First-principles data

1. Ir2FeMg(110) in Fm-3m: DFT-r2SCAN surface formation energy 2.2 J m⁻²
2. Mo2CaF14 in R-3: r2SCAN+U+rVV10 E_f -2.8 eV atom⁻¹